We ran MACE-MPA-0 (machine-learned potential) on FeRu3Zn2Pb2 [I4mm] and found that its volume is 16.3 Å³/atom.
We ran PBE0 on Ba3HfTi2O9 [Cmm2] and found that its calculated band gap is 4.51 eV.
We ran PW91 on HfTiGeSi3 [C2] (-1.2% biaxial strain in the (001) plane) and found that its density of states within about 0.2 eV of the Fermi level is 0.351 states/eV per atom.
When MgO2 [Fm-3m] is calculated with PBE, the density of states within about 0.2 eV of the Fermi level is 1.133 states/eV per atom, the mean Fermi velocity is 3.770 10⁵ m/s and the energy relative to the Pa-3 structure is 635.4 meV/atom.
We ran SCAN on YSc2N3 [P-3m1] (-0.8% biaxial strain parallel to (0001)) and found that its calculated band gap is 0.37 eV.
When In5P4As [Imm2] is calculated with HSE06@PBE, the calculated band gap is 0.82 eV.
We ran PBEsol on Co8Si3Ge [Pm] (ferromagnetically ordered) and found that its density of states within about 0.4 eV of the Fermi level is 1.000 states/eV per atom, its spin polarisation near the Fermi level is -6.36 % and its largest spin moment on one atom is 0.326 μB.
When a nanosheet of InTe (biaxially strained in plane by +2%) is calculated with r2SCAN+rVV10, the energy relative to the unstrained cell is 5.847 meV/atom and the mean in-plane stress, positive in tension is 1.153 N/m.
When SrLi4CTe [R3m] (P = 6 GPa) is calculated with PBE, the volume is 15.7 Å³/atom.
When calcite-type VBO3 [R-3c] (no spin) is calculated with AM05, the density of states within about 0.2 eV of the Fermi level is 1.415 states/eV per atom.
We ran WC on Ba2SnRuO6 [P4/mmm] and found that its magnetic moment is 0.19 μB/atom.
When hcp Ru [P63/mmc] (at 12 GPa) is calculated with PBEsol, the change in volume is -3.130 %.
When LaB6 [Pm-3m] is calculated with PBEsol, the bulk modulus is 181 GPa. Measurements on LaB6 (Pm-3m) find a bulk modulus of 164 GPa (CaB6 type).
We ran GFN1-xTB (tight binding) on Ga2Al2P3As [Cm] (uniaxial [001] strain of +1.5%) and found that its energy relative to the unstrained cell is 1.523 meV/atom and its uniaxial stress, positive in tension is 1.454 GPa.
When B5N2Sb2As [C2] is calculated with PBEsol, the hole mass (harmonic mean over directions) is 0.756 m_e.
When Ru5Pt [P-6m2] is calculated with PET-OMAD-S (machine-learned potential) (remark: without LO-TO splitting), the highest zone-center phonon is 264 cm-1.